At the DFT-LDA level, tantalum diselenide (TaSe2) [R-3m] shows a lowest optical phonon at the zone centre (negative if imaginary) of 156.3 cm⁻¹.
At the DFT (PBEsol) level, BiCaNa [F-43m] shows a hole mass (harmonic mean over directions) of 1.597 m_e, a shear modulus (Hill average) of 15.46 GPa, a Young's modulus (Hill average) of 38.82 GPa, an elastic constant C11 of 47.19 GPa and an elastic constant C12 of 16.09 GPa.
At the optB88-vdW level, WNb2HfN4 [Pmm2] (remark: doubtful: it includes the strain energy of another functional's geometry) shows a formation energy of -1.31 eV/atom.
According to hybrid DFT (HSE06), Cu2LiKBr4 [I222] (+1% strain applied along the [010] axis) has a lattice constant a of 6.813 Å, a lattice constant b of 8.132 Å, a lattice constant c of 8.548 Å, a density of 3.456 g/cm³, a mean distance to the nearest neighbour of 2.470 Å and a shortest distance from Cu to its first shell of neighbours of 2.282 Å.